{"formula": "a Σ3(112) grain boundary in Mo with O in hole 1 and S for its roomy atom and S for its tight atom, in a 6-fold cell", "xc": "r²SCAN", "segregation energy per point defect [eV]": -1.40, "grain boundary energy per unit area [J/m²]": -0.244, "excess volume V_ex [angstrom]": 0.572, "area-specific resistance [fΩ m²]": 0.9916}
{"formula": "C hopping along Si⁰-Ge(for Si³⁺)-O at a Si(110)/SiO2 interface, model G (entry 7: Si-Si 2.42 Å, Si-O-Si 128°) at +4.0% strain", "xc": "PET-MAD (a learned potential)", "E_f (relative to the atom in c-Si) [eV]": 2.00, "reaction energy ΔE for the diffusion step [eV]": 0.573}
{"formula": "Al for Si in plane 4 (site 1, with 4 Si as neighbours) at a contact of amorphous Mo0.33Si0.67 on Si, sample 3", "xc": "a tunnelling model on r2SCAN (VASP, relaxed, force limit: 0.01)", "log₁₀[ρ_c/(Ω cm²)]": -9.41}
{"formula": "C hopping along Si⁰-Si³⁺-NH(for O) at a Si(110)/SiO2 interface, model D (entry 28: Si-Si 2.34 Å, Si-O-Si 139°)", "xc": "PET-MAD (a learned potential)", "E_f (relative to the atom in c-Si) [eV]": 0.769, "reaction energy ΔE for the diffusion step [eV]": 2.65}
{"formula": "O-covered Sc(0001) under a strain of +2.2%", "xc": "r2SCAN (our DFT code, free layers: 2, k points: 12, layers: 4)", "adsorption energy ΔE_O at θ = 1/4 ML [eV]": -6.92, "work function shift at 1/4 ML coverage [eV]": -0.02}
{"formula": "Si hopping along CH2(for O)-Si⁴⁺-O at a Si(001)/SiO2 interface, model A (around 7: Si-O-Si 131° and 134°)", "xc": "PET-MAD (a learned potential)", "E_f (relative to the atom in c-Si) [eV]": 4.74, "reaction energy ΔE for the diffusion step [eV]": -1.20}
{"formula": "oxygen on Ir(111) at +2.5% strain", "xc": "the mean of r2SCAN and BEEF-vdW", "adsorption energy ΔE_O at θ = 1/4 ML [eV]": -1.80, "adsorption energy E_ads of the O added between 1/4 and 1/2 ML [eV]": -1.41, "adsorption energy E_ads of the O added between 1/2 and 1 ML [eV]": -0.724, "work function shift at 1/4 ML coverage [eV]": 0.10, "surface-normal vibrational wavenumber of O at 1/4 ML [cm^-1]": 438, "swap energy of the two topmost layers of the oxygen-covered surface [eV per atom]": 0.00}
{"formula": "Se-for-Si substitution at plane 1, site 1 (4-fold coordinated by Si) in wide sample 4 of the a-Ti0.50Si0.50-on-Si contact", "xc": "PET-MAD (a learned potential, unrelaxed)", "segregation energy ΔE_seg vs. bulk [eV]": -0.951}
{"formula": "CH2CHF-loss channel of F3Si–CH2CHF2", "xc": "OrbMol (a learned potential, on PBE0 structures)", "barrier [eV]": 1.399, "reaction energy [eV]": -0.428}
{"formula": "C-decorated Σ17(410) boundary in Mo (interstitial position 1)", "xc": "r²SCAN", "segregation energy per point defect [eV]": -2.36, "excess volume V_ex [angstrom]": 0.305, "area-specific resistance [fΩ m²]": 0.7987}
{"formula": "a Σ17(410) grain boundary in Cu with O in hole 1 and O in hole 2", "xc": "r²SCAN", "segregation energy per point defect [eV]": -1.26, "grain boundary energy per unit area [J/m²]": -0.55, "excess volume V_ex [angstrom]": 0.888}
{"formula": "a Σ5(310) grain boundary in Cu with S in hole 2", "xc": "PET-MAD (a learned potential)", "segregation energy per point defect [eV]": -0.665, "excess volume V_ex [angstrom]": 1.06}
{"formula": "O adlayer on a monolayer Co film on Cu(111) under an imposed strain of +4%", "xc": "PET-MAD (a learned potential)", "adsorption energy ΔE_O at θ = 1/4 ML [eV]": -4.98, "adsorption energy E_ads of the O added between 1/4 and 1/2 ML [eV]": -4.24, "adsorption energy E_ads of the O added between 1/2 and 1 ML [eV]": -3.35, "surface-normal vibrational wavenumber of O at 1/4 ML [cm^-1]": 476}
{"formula": "Σ3(112) GB in Mo with interstitial O at site 2 in a 2× supercell", "xc": "PET-MAD (a learned potential)", "segregation energy per point defect [eV]": -1.00, "grain boundary energy per unit area [J/m²]": -0.0718, "excess volume V_ex [angstrom]": 0.301}
{"formula": "Si hopping along O-Si⁴⁺-O at a Si(111)/SiO2 interface, model A (around 28: Si-O-Si 148° and 127°) at -1.0% strain", "xc": "HSE06 (VASP, on relaxed structures, test path: True)", "E_f (relative to the atom in c-Si) [eV]": 3.16, "migration energy barrier [eV]": 1.90}
{"formula": "elementary P diffusion step along the O–Si⁴⁺–O linkage around site no. 28 (θ(Si–O–Si) = 142°, 130°) at the model C Si(110)–SiO2 interface subjected to -2.0% strain", "xc": "PET-MAD (a learned potential)", "E_f (relative to the atom in c-Si) [eV]": 5.59, "reaction energy ΔE for the diffusion step [eV]": -1.26}
{"formula": "(10-14) GB in Ru with F inserted in interstice 1", "xc": "PET-MAD (a learned potential)", "segregation energy per point defect [eV]": -2.70, "grain boundary energy per unit area [J/m²]": -0.00919, "excess volume V_ex [angstrom]": 0.542}
{"formula": "a Σ9(114) grain boundary in Co, second form, with C in hole 1 and C in hole 3", "xc": "PET-OMATPES (a learned potential)", "segregation energy per point defect [eV]": -0.619, "grain boundary energy per unit area [J/m²]": 0.443, "excess volume V_ex [angstrom]": 0.359}
{"formula": "(20-23) grain boundary in Ru with S in hole 1 and C in hole 3 and S for its roomy atom and its tight atom taken out", "xc": "PET-MAD (a learned potential)", "segregation energy per point defect [eV]": -1.09, "grain boundary energy per unit area [J/m²]": 0.402, "excess volume V_ex [angstrom]": 1.42}
{"formula": "Ru (10-11) GB with S_i (site 1) + S_i (site 2) in a 2× supercell", "xc": "PET-MAD (a learned potential)", "segregation energy per point defect [eV]": -0.165, "grain boundary energy per unit area [J/m²]": 0.198, "excess volume V_ex [angstrom]": 1.15}
{"formula": "a (20-23) grain boundary in Ru with O in hole 1 and O in hole 2 and O in hole 3 and O for its tight atom", "xc": "PET-MAD (a learned potential)", "segregation energy per point defect [eV]": -1.38, "grain boundary energy per unit area [J/m²]": -1.42, "excess volume V_ex [angstrom]": 1.10}
{"formula": "a Σ3(111) grain boundary in Ir with Cl for its roomy atom, in a 2-fold cell", "xc": "r²SCAN", "segregation energy per point defect [eV]": -2.32, "grain boundary energy per unit area [J/m²]": -2.73, "excess volume V_ex [angstrom]": 1.43, "area-specific resistance [fΩ m²]": 0.686}
{"formula": "Ga for Si in plane 3 (site 1, with 2 Ge and 2 Si as neighbours) at a contact of amorphous Ti0.50(Si,Ge)0.50 on Si0.5Ge0.5, sample 3", "xc": "a tunnelling model on r2SCAN (VASP, relaxed, k points: 4)", "log₁₀[ρ_c/(Ω cm²)]": -9.20}
{"formula": "the insertion of InH into ClH2Si-Cl", "xc": "OrbMol (a learned potential, on PBE0 structures)", "energy of the insertion transition state relative to the free reactants [kJ/mol]": 69.85, "ΔE_r [kJ/mol]": -51.39}